Calculated properties

With r2SCAN meta-GGA, we obtain for a carbon dopant on an aluminum site next to a carbon dopant on an oxygen site in corundum (alumina) (charge -3) (remark: such values missed their lab check, which had only other elements) an initial-state ΔBE(Al 2p) vs. defect-free crystal (single atom at r = 2.4 Å from defect center) of -1.53 eV, an initial-state ΔBE(Al 2p) vs. defect-free crystal (single atom at r = 2.5 Å from defect center) of -1.07 eV, an initial-state ΔBE(Al 2p) vs. defect-free crystal (single atom at r = 2.6 Å from defect center) of -0.87 eV, an initial-state ΔBE(Al 2p) vs. defect-free crystal (single atom at r = 2.8 Å from defect center) of -0.76 eV, an initial-state ΔBE(Al 2p) vs. defect-free crystal (single atom at r = 3.0 Å from defect center) of -1.40 eV and an initial-state ΔBE(Al 2p) vs. defect-free crystal (single atom at r = 3.3 Å from defect center) of -1.74 eV.